When AlYBaO4 [Imma] (at the lattice parameters of BaScAlO4) is calculated with r2SCAN, the hole eff. mass (directional harmonic avg.) is 1.182 m_e. When Tl2CaSe2O8 [R-3m] is calculated with PBEsol, the mean atomic volume is 15.6 A^3/atom.